Computed values

r2SCAN predicts that the titanium-vacancy pair (Ti_Zr–V_O) in baddeleyite (ZrO2) has a ΔE relative to the closest pair (lowest found, q = +2, d = 3.61 Å) of 0.46 eV, a ΔE relative to the closest pair (lowest found, q = +2, d = 3.75 Å) of 0.50 eV, a ΔE relative to the closest pair (lowest found, q = +2, d = 3.96 Å) of 0.52 eV, a ΔE relative to the closest pair (lowest found, q = +2, d = 4.31 Å) of 0.38 eV, a ΔE relative to the closest pair (lowest found, q = +2, d = 4.57 Å) of 0.44 eV and a ΔE relative to the closest pair (lowest found, q = +2, d = 4.81 Å) of 0.49 eV.

r2SCAN+rVV10 predicts that the (001) surface plane of monoclinic BiScSe3 in P21/m, monoclinic (outermost layer Se, subsurface Bi) has a directionally averaged tensile surface stress of 0.5 N/m.